Simulation summary

Task: estimate the DFT (r2SCAN) result for MgSn2S4 (space group Fd-3m).
Answer: total magnetic moment per atom 0.00 Bohr magnetons per atom

Q: What does hybrid DFT (HSE06) give for GeSbSe (space group C2/m, monoclinic)?
A: The computed bandgap is 0.53 eV.

Task: estimate the r2SCAN+U result for Sr2HoMoO6 (space group P21/c).
Answer: mass density 6.40 g/cc and decomposition energy (negative if stable) -9 meV per atom

Task: estimate the HSE06 with spin-orbit coupling result for TlBiO₂ (space group R3m, rhombohedral).
Answer: HSE06 linear spin-splitting constant α_CBM 1.43 eV Å, overall single-axis fraction of the CBM spin texture (HSE06) 48 %, HSE06 lowest direct band gap minus fundamental band gap, both including spin–orbit coupling 0.00 eV, overall weight of one spin axis in the VB-edge spin texture with the HSE06 hybrid functional 48 %, ΔE_valley (VBM, HSE06) 0.000 meV and Rashba contribution to the spin texture at the conduction band edge (HSE06) 51 %

Task: estimate the r2SCAN+rVV10 result for ordered Sn₀.₅Ge₀.₅Te (space group R3m, rhombohedral).
Answer: mass density 6.27 g/cc, decomposition energy (negative if stable) 24 meV per atom and E_coh per atom 3.29 eV atom⁻¹

Task: estimate the DFT (r2SCAN) result for CaTiTa₃V₂Co₂Ru₄Sb₇ (space group R3m, rhombohedral).
Answer: mass density 8.89 g/cc, decomposition energy (negative if stable) 40 meV per atom, E_coh per atom 5.09 eV atom⁻¹ and density of states at the Fermi level 0.00 per eV per atom

Q: What does DFT (r2SCAN) give for Mg₂CoGaGe₂ (space group P4̄m2, tetragonal)?
A: The total magnetic moment per atom is 0.00 Bohr magnetons per atom.

Q: What does r2SCAN, with independent particles give for ScHfAu₂ (space group Fm3̄m, cubic) (gap: HSE06, wavelength: 248, period: 100, width: 30, height: 150)?
A: The index of refraction of the film at 248 nm is 2.49 and the film extinction coefficient at 248 nm is 1.67.

Q: What does DFT (r2SCAN) give for W₂OsN (0001) (space group P6̄m2, hexagonal)?
A: The γ_surf is 2.66 J m-2.

Task: estimate the r2SCAN+U result for Cd2FeNbO6 (space group R3).
Answer: total magnetic moment per atom 0.00 Bohr magnetons per atom

Q: What does r2SCAN+rVV10 give for PbSn₃Se₄ (space group Pm, monoclinic)?
A: The E_form is -0.52 eV atom⁻¹.

Task: estimate the r2SCAN+rVV10 result for the (212) surface of In2BrCl2 (space group P4/mmm) (remark: perhaps lowered by a distortion).
Answer: γ_surf 0.03 J m-2

Q: What does r2SCAN+rVV10 give for InGeTe₂ (space group R3̄m, rhombohedral)?
A: The total magnetic moment per atom is 0.00 Bohr magnetons per atom.

When CuInSe2 (I-42d) is measured, the thermal conductivity is 3.7 W/(m K) (chalcopyrite, 300 K).
Q: What does Boltzmann equation in PET-MAD, on a structure that the potential relaxed and DFT didn't give for copper indium diselenide (space group I4̄2d, tetragonal) (temperature: 300)?
A: The MLIP-BTE fraction of phonon thermal conductivity arising from intermode tunneling at room temperature is 2.00 %, the four-phonon scattering rate normalized to the total rate for heat-carrying phonons at room temperature (BTE with MLP force constants) is 21.0 %, the phonon mean free path at 50% cumulative lattice thermal conductivity at room temperature (BTE, machine-learning potential) is 172.6 nm, the phonon thermal conductivity along a at room temperature from the BTE with MLIP force constants is 6.08 W/m·K, the b-axis lattice thermal conductivity at room temperature (machine-learned interatomic potential, phonon BTE) is 6.08 W/m·K and the phonon thermal conductivity along the c axis at room temperature from the BTE with an ML potential is 5.76 W/m·K.

Task: estimate the r2SCAN with the gap of HSE06, with independent particles result for B₂₂P₃S₄ (space group P3̄m1, trigonal).
Answer: maximum principal long-wavelength index of refraction 2.68 and single-oscillator energy E0 5.2 eV

Task: estimate the DFT (r2SCAN) result for MgNbB₄ (031) (space group Pmmm, orthorhombic).
Answer: WF 4.21 eV

Task: estimate the r2SCAN's bands fitted to HSE06's (with spin-orbit coupling) result for BiInGe₂Te₆ (space group R3, rhombohedral) (temperature: 900, bands: hse06, carriers: electrons, doping: 19).
Answer: Eg used (HSE06+SOC) 1.03 eV

Task: estimate the r2SCANh result for Na3Ag2AuS3 (space group Fddd).
Answer: computed bandgap 3.07 eV

Q: What does r2SCAN+rVV10 give for Cs₆Ba₂Pd (space group P3̄m1, trigonal)?
A: The current spin polarization P (majority minus minority) is 0.00 %, the √⟨v_F²⟩ is 4.27 10⁵ m/s, the lowest intraband plasma frequency over all polarization directions is 0.79 eV, the ρ × λ is 40.0 10⁻¹⁶ Ω m², the product of bulk resistivity and mean free path along the most favourable axis is 27.8 10⁻¹⁶ Ω m² and the ρλ along the worst axis is 311.9 10⁻¹⁶ Ω m².

Q: What does DFT (r2SCAN) give for ZnMnO3 (space group R3c)?
A: The computed bandgap is 1.26 eV.

Task: estimate the DFT (r2SCAN) result for Al₃Ge₂As₃ (space group R3m, rhombohedral).
Answer: mass density 4.07 g/cc, decomposition energy (negative if stable) 40 meV per atom and E_coh per atom 3.82 eV atom⁻¹

Task: estimate the r2SCANh result for Li₂Ti₅Mo₃O₂₀ (space group Pnc2, orthorhombic).
Answer: computed minimum direct energy gap 2.40 eV, computed electronic band gap Eg with SOC included 2.40 eV, mass density 4.56 g/cc and decomposition energy (negative if stable) 31 meV per atom

Task: estimate the r2SCAN+rVV10 result for molybdenum dioxide (space group P6₃/mmc, hexagonal) (temperature: 300).
Answer: phonon thermal conductivity along the c axis at room temperature from r2SCAN Boltzmann transport calculations 3.05 W/m·K and isotope effect P = κ_pure/κ_nat − 1 on the lattice thermal conductivity at room temperature in vdW-corrected r2SCAN 19.0 %

Task: estimate the DFT (r2SCAN) result for BeZr₆I₁₂ (space group R3̄, rhombohedral).
Answer: shear modulus 13 GPa and E 31 GPa